TaTi$_2$Se$_6$ (space group C2/m), -1.2% biaxial strain in the (001) plane by r2SCAN+D3(BJ) -> d$_{max}$ from Ti to its first coordination shell 2.587 Å, strain perpendicular to the (001) plane 1.223 %
C$_{18}$H$_{18}$Cl$_2$N$_2$O$_2$ (space group P-1), -3% biaxial strain in the (010) plane, other dimensions held by rVV10 (remark: doubtful) -> directionally averaged hole effective mass (harmonic mean) 2.963 m0
BaCaTaNbO$_6$ (space group F-43m), +1% uniaxial strain along [001] by HISS+SOC -> theoretical band-gap energy 0.00 eV
CsCl-type cobalt monosilicide by r2SCAN -> magnetization M 0.46 μB per atom
Si3C2Sn (space group P3m1), -0.75% biaxial strain in the (0001) plane by BEEF-vdW -> electronic DOS in a window of about ±0.4 eV centered on the Fermi energy 0.119 states/eV per atom, elastic strain energy 1.497 meV atom⁻¹, average in-plane normal stress (+ tensile, − compressive) -2.059 GPa
CoAl$_6$Ge$_2$ (space group P-62c) by PBEsol -> enthalpy of formation -0.02 eV/atom
LaYMn2Al6 (space group Fm-3m) by HSE06 -> theoretical band-gap energy 0.00 eV
V$_2$Sn$_3$Se$_{10}$ (space group C2/m) by r2SCAN+D3(BJ) -> atomic volume 24.3 Å3/atom
NbW3Se5Te3 (space group P3m1), -1.5% uniaxial strain along [0001] by HSE06 -> electronic DOS in a window of about ±0.4 eV centered on the Fermi energy 0.194 states/eV per atom
Zr$_2$N$_2$Te (space group Immm) by PBEsol (remark: doubtful: the gap is so narrow that the bands may be inverted) -> directionally averaged hole effective mass (harmonic mean) 0.660 m0
Cd2Zn4S2TeSe3 (space group Cm), +2% uniaxial strain along [001], other dimensions held by HSE06 -> mean NN distance 2.460 Å, min. Se–1NN distance 2.469 Å, d$_{max}$ from Se to its first coordination shell 2.702 Å
KCaSn$_2$O$_6$ (space group Cmmm), on the lattice of KCaNb2O6 by PBEsol -> electronic DOS in a window of about ±0.2 eV centered on the Fermi energy 0.702 states/eV per atom